DFT results

monoclinic LiSc4AgZn2 (No. 12); DFT (PBEsol); V/N: 18.8 A^3/atom
SnGe2SeTe2 (Cm); CHGNet 0.3.0 (machine-learned potential) (remark: doubtful: it relaxed to a cell whose proportions differ from the given one's by over 8%); V/N: 28.4 A^3/atom
rhombohedral Sc4Co2Cu (No. 166); DFT (PBEsol); V/N: 16.8 A^3/atom
orthorhombic Pt3Si (No. 62); r2SCAN meta-GGA; V/N: 14.8 A^3/atom